Computed values

| Formula | Functional | Remark | Total energy per atom referenced to the zinc-blende (B3) structure [meV per atom] |
|---|---|---|---|
| wurtzite BeTe | Hartree-Fock | doubtful: it includes the strain energy of another functional's geometry | 23.23 |